Computed values

h-BN [P63/mmc], C on B's site next to a vacancy of B, at the measured lattice, charge -1, spin 1/2, about Cs symmetry, nucleus: B with 3 N at 1.38 to 1.47 Å, 2.86 Å from the atom with the most spin by DFT-HSE06 (remark: in a test radical the isotropic part was over 25% off the all-electron value) → principal ¹¹B hyperfine value (smallest in size) -2.32 MHz, principal ¹¹B hyperfine value (middle in size) -10.1 MHz, principal ¹¹B hyperfine value (largest in size) -13.9 MHz, core-polarization part of the isotropic ¹¹B hyperfine coupling 1.70 MHz